{"compound": "C26H34N4", "space_group": "P-1, No. 2", "system": "at 1 gigapascals", "method": "r2SCAN+rVV10", "electron effective mass [m_0]": 2.15}
{"compound": "lithium magnesium chloride Li2MgCl4", "space_group": "Cmmm, No. 65", "system": "in the unit cell of Li2MgBr4", "method": "rSCAN", "electron effective mass [m_0]": 0.44}
{"compound": "trilead tetraoxide", "space_group": "Pbam, No. 55", "system": "biaxially strained by +0.5% in the (001) plane", "method": "optB88-vdW", "electron effective mass [m_0]": 0.52}
{"compound": "Br2 Cl1 Na3", "space_group": "P-3m1, No. 164", "method": "DFT-PBEsol", "electron effective mass [m_0]": 0.33}
{"compound": "Sr2UP2O10", "space_group": "C2/m", "method": "LDA+U", "remark": "doubtful", "electron effective mass [m_0]": 8.08}
{"compound": "Al7 P6 Sb1", "space_group": "Cm, No. 8", "method": "DFT (r2SCAN)", "remark": "doubtful", "electron effective mass [m_0]": 0.33}
{"compound": "Ga2Se2Te", "space_group": "I41md", "system": "-1% biaxial strain in the (100) plane", "method": "DFT-PBEsol", "remark": "doubtful", "electron effective mass [m_0]": 0.34}
{"compound": "yttrium hafnium oxide Y2HfO5", "space_group": "Cmcm, No. 63", "system": "+2.4% biaxial strain in (001), no Poisson relaxation", "method": "DFT-PBEsol", "electron effective mass [m_0]": 0.51}
{"compound": "As3 Na2 Pb4 Rb2 Sb1", "space_group": "Cm, No. 8", "system": "+2% biaxial strain in (001), no Poisson relaxation", "method": "DFT (r2SCAN)", "electron effective mass [m_0]": 0.23}
{"compound": "barium bismuth zirconium oxide BaBi2ZrO6", "space_group": "R3, No. 146", "method": "DFT-PBEsol", "electron effective mass [m_0]": 0.84}
{"compound": "lithium mercury gallium selenide LiHg2GaSe4", "space_group": "I-4, No. 82", "method": "WC", "electron effective mass [m_0]": 0.09}
{"compound": "indium orthovanadate-III", "system": "+3% biaxial strain in (001), no Poisson relaxation", "method": "hybrid DFT (HSE06)", "electron effective mass [m_0]": 1.86}
{"compound": "C20H10N4O2", "space_group": "P-1, No. 2", "system": "at 1 gigapascals", "method": "rVV10", "electron effective mass [m_0]": 1.67}
{"compound": "HfAl2F8", "space_group": "C2/m", "system": "+2% biaxial strain in the (010) plane, other dimensions held", "method": "DFT-PBEsol", "remark": "doubtful", "electron effective mass [m_0]": 6.04}
{"compound": "rock-salt aluminium nitride", "system": "-1% uniaxial deformation along [110]", "method": "hybrid DFT (HSE06)", "electron effective mass [m_0]": 0.38}
{"compound": "strontium indium oxide", "space_group": "Ama2, No. 40", "system": "biaxially strained by +1.5% in the (001) plane", "method": "DFT (r2SCAN)", "electron effective mass [m_0]": 0.33}